Crystal & Case & Functional & Remark & Transition level above valence band of Si (+2/+1) [eV] & Transition level above valence band of Si (+1/0) [eV] \\
\hline
Si vacancy with added 2 H near the interface of SiO2 on Si(001) (model 3) & d$_{int}$ = 3.4 Å (in Si, from interface #1) & HISS & one site in one model; a metastable level in HSE06; includes a wider rearrangement of the stack; the same calculation in HSE06 missed its lab check & 0.11 & 0.14 \\